Simulation summary

Compound; Space group; Theory; Remark; Average electron effective mass [m0]
rhombohedral BaSrSe2O8; R-3, #148; DFT (PBEsol); -; 0.54
Mg2BeHgZn2Te3S3; P1; r2SCAN+D4; -; 0.20
orthorhombic In4GaP5; Imm2, #44; r2SCAN+rVV10; -; 0.08
triclinic Ag4TiGeS6; P1, #1; DFT-LDA; doubtful; 1.25
tetragonal Ba2CdSe2F2; P-4m2, #115; r2SCAN meta-GGA; -; 0.33
monoclinic BaBiSe3; C2/m, #12; TASK; -; 0.19
cubic IrPSe; P2_13, #198; r2SCAN meta-GGA; -; 0.61
CsZnInBr2Cl4; C2; DFT (PBEsol); -; 0.64
tetragonal Cs2K2OI2; I4/mmm, #139; DFT (PBEsol); -; 0.33
tetragonal Mg2SiTe4; I-42m, #121; r2SCAN meta-GGA; -; 0.65
Cd3SSeTe; Imm2; revTPSS; -; 0.08
SrCaZnTe3; Cmcm; DFT (PBEsol); -; 0.35
orthorhombic MgWO4 (magnesium wolframate); Cmcm, #63; r2SCAN meta-GGA; doubtful; 4.74
orthorhombic InGaSe2; Pmn2_1, #31; r2SCAN meta-GGA; doubtful: it relaxed to a cell whose proportions differ from the given one's by over 8%; 0.34
monoclinic Ca4SeSF4; C2/m, #12; r2SCAN+D3(BJ)-ATM; -; 0.62
rhombohedral Mg3Hg4S5Se2; R3m, #160; r2SCAN meta-GGA; -; 0.10